Computed values

At the MS2 level, Pt3Ta (Pm-3m) shows a DOS within ~0.2 eV of EF of 1.220 states/eV per atom and a mean carrier speed at the Fermi energy of 2.627 10⁵ m/s.
At the HSEsol level, scandium(III) selenide (Fddd) shows a calculated smallest direct gap of 1.418 eV. When it is measured, the band gap is 2.13 eV.
According to MVS, S3W2 (P21/m) has a calculated VBM–CBM gap of 0.00 eV.
According to BEEF-vdW, MnPSe4 (C2/m) has a net magnetic moment μ of 0.37 μB/atom.
According to DFT (PBEsol), cesium niobate (P4mm) has a static dielectric constant κ of 29.6.
At the r2SCAN+D3(BJ) level, HP1-silicon disulfide (+1.2% shear deformation between [010] and [100]) shows a mh* (harmonic average over directions) of 1.481 m₀, a total energy per atom referenced to zero strain of 0.114 meV per atom and a tangential stress of 0.138 GPa.
According to WC, niobium diphosphide (C2/m) ((001) plane strained biaxially by +3%, remaining dimensions unchanged) has a total energy per atom referenced to zero strain of 32.51 meV per atom and a mean in-plane stress (negative in compression) of 10.15 GPa.
At the Stillinger-Weber (force field) level, CdZnS2 (P3m1) (+1% biaxial strain in the (0001) plane) shows a total energy per atom referenced to zero strain of 2.127 meV per atom and a mean in-plane stress (negative in compression) of 1.525 GPa.
At the MACE-MPA-0 (machine-learned potential) level, TiMnSe8 (P422) shows an elastic stiffness constant C44 of 10.61 GPa, an isotropic Poisson ratio (VRH) of 0.248, a polycrystalline longitudinal elastic wave velocity vl of 3.054 km/s, a vt (polycrystal) of 1.768 km/s and a Debye temperature from elastic wave velocities of 205.1 K.
According to PET-OMat-S (machine-learned potential), MoW5 (C2/m) (+3.6% equibiaxial strain in (100)) has a total energy per atom referenced to zero strain of 63.09 meV per atom and a mean in-plane stress (negative in compression) of 16.45 GPa.
At the DFT (r2SCAN) level, TaN (P-62m) shows an E_form of -1.37 eV per atom. Measurements on TaN (hexagonal) find a formation enthalpy of -251 kJ/mol, or -1.3 eV/atom (298 K).
At the DFT (PBEsol) level, BaO8Se2Tl2 (R-3m) (+1.8% shear deformation between [0001] and [11-20]) shows a calculated smallest direct gap of 3.733 eV.